Calculated properties

When the point defect V$_{Mg}^{×}$ in MgZn$_2$S$_2$Se in P3m1, trigonal (24-atom cell) is calculated with DFT (PBEsol), the average outward displacement of the defect's nearest neighbors is -0.124 angstrom and the maximum host-atom displacement Δr$_{max}$ is 0.148 angstrom.

We ran DFT (PBEsol) on As substituting for Si (site 1 of 5) in Pt8GeSi7 in Pm (14.3% As) and found that its lattice parameter a is 5.612 angstrom, its b is 7.357 angstrom, its unit-cell edge length c is 5.948 angstrom, its average bond length at the dopant site (8 nearest neighbors) is 2.691 angstrom and its change in average atomic volume is 1.958 %.

When a (0001) film of Ni (about 12 Å thick, with Co for the outermost Ni) is calculated with DFT-LDA, the work function Φ is 5.52 eV.

We ran DFT (PBEsol) on YScAlN$_3$ in P3m1, trigonal (remark: doubtful: the gap is so narrow that the bands may be inverted) and found that its m$_h$* (harmonic average over directions) is 0.420 m_e.

In the lab, Si0.5Ge0.5 (alloy, amorphous) shows an optical gap of 1.43 eV (film, hydrogenated a-Si,Ge:H, about 50 at.% Ge, magnetron sputtered, Tauc plot). When zinc-blende SiGe is calculated with HSE06 hybrid DFT, the computed band-gap energy is 1.19 eV.

When a (101) film of CuO (about 10 Å thick, with S for the outermost O) is calculated with DFT (PBE), the density of states within about 0.2 eV of the Fermi energy is 0.492 states/eV per atom.

We ran DFT (PBEsol) on the point defect Te$_{As}$ (site 1 of 3) in AlBAs$_2$ in I2$_1$2$_1$2$_1$, orthorhombic (1 in 16) and found that its computed widest band gap in the vicinity of the Fermi level is 0.597 eV and its computed gap between the highest occupied and lowest unoccupied levels is 0.000 eV.

We ran MACE-MPA-0 (machine-learned potential) on Ca2HfGeO6 in Fm-3m and found that its VRH shear modulus G is 65.02 GPa, its VRH-averaged elastic modulus E is 173.2 GPa, its single-crystal elastic constant C11 is 315.1 GPa, its single-crystal elastic constant C12 is 99.34 GPa, its single-crystal elastic constant C44 is 45.75 GPa and its ω$_{max}$(Γ) of the simulation cell is 845.5 1/cm.